crystal & space group & theory & remark & result & experiment \\
\hline
KInZrF6 & P-31c, no. 163 & DFT (r2SCAN) & - & average electron effective mass 0.89 m_e & - \\
LaNi3GaB & P6/mmm & DFT (r2SCAN) & - & real part of the dielectric constant at a wavelength of 633 nm 4.0; dielectric loss factor ε″ at 633 nm wavelength 15 & - \\
Rb3Lu(BO3)2 & P-3m1, no. 164 & hybrid DFT (HSE06) & - & computed direct gap E_g^dir 4.35 eV; computed band gap with SOC 4.35 eV & - \\
CaNi4Zn & P-6m2, no. 187 & DFT (r2SCAN) & - & unscreened Drude plasma frequency ħω_p 3.33 eV; minimum principal-axis bare plasma energy ħω_p,min 3.05 eV; position of the lowest plasmon resonance 7.41 eV; −ε_1/ε_2 at 633 nm 0.48; solar absorptance of an opaque sample 37 %; visible light transmittance of a 10 nm film 26 % & - \\
HfTiRu & Imma, no. 74 & DFT (r2SCAN) & - & real part of the dielectric constant at a wavelength of 633 nm 2.2; dielectric loss factor ε″ at 633 nm wavelength 27 & - \\
Sc4NiIr2 & R-3m, no. 166 & DFT (r2SCAN) & - & bare plasma frequency ω_pl 4.12 eV; Fermi velocity v_F (rms) 4.83 ×10⁵ m/s; λ × ρ_0 14.4 ×10⁻¹⁶ Ω m²; lowest Drude plasma frequency 4.11 eV; max. plasma freq. 4.12 eV; ρ_0λ along the best axis 14.2 ×10⁻¹⁶ Ω m² & - \\
Ba3In2Si3 & Cmcm, no. 63 & hybrid DFT (HSE06) & - & computed band gap 0.00 eV & - \\
Ti4Sn2N & Pbam, no. 55 & DFT (r2SCAN) & - & (ρλ)_max (worst transport axis) 30.1 ×10⁻¹⁶ Ω m² & - \\
LaMgSi2 & I41/amd & DFT (r2SCAN) & - & electron occupation of the 5d subshell per lanthanum atom 2.4; lanthanum 5d band centre (filled states only, Fermi level at zero) -2.45 eV; electron occupation of the 4f subshell per lanthanum atom 0.2; lanthanum 4f band centre (filled states only, Fermi level at zero) -1.61 eV; electron occupation of the 3p subshell per silicon atom 3.1; silicon 3p band centre (filled states only, Fermi level at zero) -3.21 eV & - \\
Sc2MnAg & P4/mmm & DFT (r2SCAN) & - & CIE L* 71; CIELAB red-green coordinate a* 5; CIELAB yellow-blue coordinate b* 7; C* 9 & - \\
BaAu4Sn12 & Im-3 & DFT (r2SCAN) & - & total DOS at the Fermi energy calculated with SOC 0.34 per eV per atom & - \\
CaAgZn & Ima2, no. 46 & DFT (r2SCAN) & - & electron occupation of the 4d subshell per silver atom 9.9; silver 4d band centre (filled states only, Fermi level at zero) -5.07 eV; electron occupation of the 3d subshell per zinc atom 10; zinc 3d band centre (filled states only, Fermi level at zero) -7.36 eV & - \\
KIBr & C2/m & hybrid DFT (HSE06) & - & computed band gap 2.82 eV & - \\
MgInGaS4 & I-4, no. 82 & DFT (r2SCAN) & - & ∂E_g/∂p 44.1 meV/GPa; computed bandgap volume deformation potential α_V -1.70 eV; computed dE_g^dir/d ln V -1.70 eV; bulk modulus (K) 38.5 GPa & - \\
Bi2MoO6 & Cmce, no. 64 & hybrid DFT (HSE06) & - & computed direct gap E_g^dir 1.18 eV; computed band gap with SOC 1.02 eV; computed lowest direct energy gap with spin–orbit effects 1.24 eV & Bi2MoO6 (aurivillius, Pca21): band gap = 2.7 eV \\
FePd3Sb8 & R-3 & DFT (r2SCAN) & - & bulk modulus (K) 81.1 GPa & - \\
Ti5TaNb2 & Cm, no. 8 & DFT (r2SCAN) & - & hyperbolic window width 0.00 eV; mean interband ε″ (800–2500 nm) 52 & - \\
ZnGa6Al2 & P-6m2, no. 187 & DFT (r2SCAN) & - & mean Bader effective charge Q_B of Zn 0.04 e; mean Bader effective charge Q_B of Ga -0.13 e; mean Bader effective charge Q_B of Al 0.36 e & - \\
ordered Sc3In0.5Al0.5 & P4/mmm, no. 123 & DFT (r2SCAN) & - & CIE L* 79; CIELAB red-green coordinate a* 2; CIELAB yellow-blue coordinate b* 15; C* 15 & - \\
TiPd8Cu2 & C2/m, no. 12 & DFT (r2SCAN) & - & electron occupation of the 3d subshell per titanium atom 2.6; titanium 3d band centre (filled states only, Fermi level at zero) -2.71 eV; electron occupation of the 4d subshell per palladium atom 9.3; palladium 4d band centre (filled states only, Fermi level at zero) -2.80 eV; electron occupation of the 3d subshell per copper atom 9.8; copper 3d band centre (filled states only, Fermi level at zero) -2.15 eV & - \\
YbBr3 & R-3 & hybrid DFT (HSE06) & - & computed direct gap E_g^dir 2.53 eV & - \\
Ba2CeTcO6 & Fm-3m, no. 225 & DFT (r2SCAN) & - & shortest Tc–O bond length 2.01 Å; shortest Ce–O bond length 2.23 Å; shortest Ba–O bond length 3.00 Å & - \\
Bi2CuScS5 & Cmc21, no. 36 & DFT (r2SCAN) & - & electron occupation of the 6s subshell per bismuth atom 1.9; occupied Bi 6s band center relative to the valence band maximum -10.89 eV; electron occupation of the 6p subshell per bismuth atom 2.2; electron occupation of the 3d subshell per copper atom 9.7; occupied Cu 3d band center relative to the valence band maximum -1.93 eV; electron occupation of the 3d subshell per scandium atom 1.6 & - \\
Pd3Au3Al & Cmmm, no. 65 & DFT (r2SCAN) & - & mean Bader effective charge Q_B of Pd -0.42 e; mean Bader effective charge Q_B of Au -0.25 e; mean Bader effective charge Q_B of Al 2.00 e & - \\
Ca4Cu5Sn3 & Cm & DFT (r2SCAN) & - & Fermi-level DOS projected onto Ca 3d orbitals (per eV per Ca atom) 0.30; Fermi-level DOS projected onto Cu 3d orbitals (per eV per Cu atom) 0.052; Fermi-level DOS projected onto Sn 5s orbitals (per eV per Sn atom) 0.017; Fermi-level DOS projected onto Sn 5p orbitals (per eV per Sn atom) 0.29 & - \\
Li6NBr3 & P21/c & DFT (r2SCAN) & - & bulk elastic modulus 26 GPa & - \\
NiAs-type nickel(II) telluride & P63/mmc, no. 194 & DFT (r2SCAN) & - & elastic shear modulus 34.6 GPa; modulus of elasticity 85.4 GPa; ν 0.24; calculated density 8.36 g/cm3; bulk modulus (K) 53.2 GPa; universal elastic anisotropy (A_U) 0.20 & density = 8.5 g/cm³ (NiAs type, X-ray density, X-ray powder diffraction), bulk modulus = 103 GPa \\
Ni6Sn2B & Fm-3m & DFT (r2SCAN) & metallic, and in good metals electrons carry most of the heat & Wiedemann–Franz estimate of the electron thermal conductivity in PBEsol at room temperature 46 W/(m·K); bulk/shear modulus ratio 3.49; longitudinal acoustic velocity 5.24 km/s; transverse speed of sound 2.38 km/s; mean acoustic wave velocity 2.69 km/s; Debye temperature 350 K; minimum lattice thermal conductivity 1.1 W/(m·K) & - \\
La2PtSn3 & Cm, no. 8 & DFT (r2SCAN) & - & electron occupation of the 5s subshell per tin atom 1.4; tin 5s band centre (filled states only, Fermi level at zero) -7.51 eV; electron occupation of the 5p subshell per tin atom 2.6; tin 5p band centre (filled states only, Fermi level at zero) -2.74 eV & - \\
Tc2H & P-3m1, no. 164 & DFT (r2SCAN) & - & real part of the dielectric constant at a wavelength of 633 nm 21; dielectric loss factor ε″ at 633 nm wavelength 30 & - \\
Cs4Os2OCl10 & Pbca, no. 61 & DFT (r2SCAN) & - & r²SCAN energy gap without spin-orbit interaction 1.04 eV & - \\
C30H22N2 & P-1, no. 2 & hybrid DFT (HSE06) & - & computed direct gap E_g^dir 2.90 eV; computed band gap with SOC 2.84 eV & - \\